Computed values

ScAg8Zn4 (C2/m), neutral Zn-on-Ag antisite (14-fold site), 26-atom cell, from the pure elements | r²SCAN | E_f 0.03 eV
H8CdCuO4Cl4 (#2), fluorine incorporated on the chlorine sublattice (2-fold site), 1 of 12 replaced | GGA-PBEsol | total spin moment ms of the cell 3 μ_B | largest atomic spin magnetic moment 0.633 μ_B
AgAu3Sn (#15), (110) face, 9.1 Å thick | HISS | calculated Eg 0.00 eV
CdHgZn2S4 (#82), neutral mercury monovacancy, calculated in a cell of 32 atoms | DD-PBE0 (remark: doubtful: the moment doesn't fit the electron count, so bands are partly filled on this k-mesh) | calculated largest gap near EF 1.393 eV | calculated energy gap between occupied and unoccupied states 0.000 eV | total spin moment ms of the cell 1.747 μ_B | largest atomic spin magnetic moment 0.248 μ_B
Ti5In2 (#12), neutral hydrogen interstitial, 28-atom supercell, Ti-rich conditions | MACE-MPA-0 (machine-learned potential) | E_f -0.74 eV
AmP (Fm-3m), (110) surface, 6.0 Å film | HSEsol (remark: doubtful: it includes the strain energy of another functional's geometry) | surface energy σ 1.15 J m-2
Ni6Ge2Si (P-62m), (10-10) surface, 22.2 Å film | GGA-PBEsol | vacuum work function 4.94 eV
ScCuZnAl (#216) | r²SCAN | a-axis lattice constant 6.248 Å
CaZn3F8 (#8), neutral zinc monovacancy (site 1 of 3), 36-atom supercell, referenced to the pure elements | r²SCAN | E_f 8.63 eV
tritin tetraoxide (#14), ruthenium incorporated on the tin sublattice (3-fold site), 1 of 12 replaced | rVV10 | substitution energy 4.19 eV
CaCuAs (#157) | HSE | calculated largest gap near EF 0.236 eV | calculated energy gap between occupied and unoccupied states 0.236 eV
V3Ru3Ga2 (#160) | GGA-PBEsol | bulk elastic modulus 242 GPa